Simulation summary

AgAl2CuO4 (P-6m2, #187)
functional: PBEsol
CBM effective mass: 0.70 m_e

Fe2Ni9Sn (P4/mmm)
functional: MACE-MPA-0 (machine-learned potential)
cell volume per atom: 11.7 Å3/atom

AgIrRu4 (P3m1, #156)
functional: r2SCAN
E_form: 0.12 eV atom⁻¹

BaNiSn3 (I4mm)
functional: HSE06
remark: doubtful: it includes the strain energy of another functional's geometry
E_form: -0.51 eV atom⁻¹

Mo2NbW5 (P4/mmm, #123)
functional: optB88-vdW
density of states within about 0.4 eV of the Fermi energy: 0.472 states/eV per atom

Cs2F3IPd (Amm2, #38)
functional: DD-r2SCANH
calculated Eg: 4.11 eV

InPbSb (R3m, #160)
functional: PET-OMAD-S (machine-learned potential)
shear modulus (VRH average): 13.73 GPa
Hill Young's modulus EH: 36.52 GPa
stiffness matrix element C11: 47.92 GPa
stiffness matrix element C12: 28.43 GPa
stiffness matrix element C13: 29.83 GPa
stiffness matrix element C33: 50.71 GPa

CdHg4SeTe4 (Imm2, #44), -2% isotropic strain within the (001) plane
functional: r2SCAN
maximum first-shell bond length around cadmium: 2.844 Å
ε⊥ (normal to the (001) plane): 2.766 %

C5Nb2Si3 (I-4m2, #119)
functional: PBEsol+DMFT
highest long-lived on-site d-electron moment in the paramagnetic (PM) phase: 0.088 μ_B
largest instantaneous d-shell magnetic moment: 1.619 μ_B
quasiparticle mass enhancement 1/Z: 1.063

AsNpTe (P4/nmm, #129), +1% [001] uniaxial strain
functional: r2SCAN+SOC
density of states within about 0.2 eV of the Fermi energy: 0.936 states/eV per atom
maximum site-projected spin moment: 3.454 μ_B
highest atom-resolved orbital moment mL in absolute value: 2.043 μ_B

V3NiN (Pm-3m), on the lattice of V3PtN
functional: HSE06
magnetization M: 0.65 μ_B/atom

C2Nb2SiTa2 (R3m, #160), +1.2% isotropic strain within the (0001) plane
functional: r2SCAN
density of states within about 0.2 eV of the Fermi energy: 0.548 states/eV per atom
average in-plane normal stress (+ tensile, − compressive): 3.140 GPa